Simulation summary

Calculations on CaF2-type PtIn$_{2}$ (in the unit cell of PtSn$_{2}$) with GGA-PBE yield a density of states within about 0.2 eV of the Fermi level of 0.417 states/eV per atom and a mean Fermi velocity of 10.59 10⁵ m/s.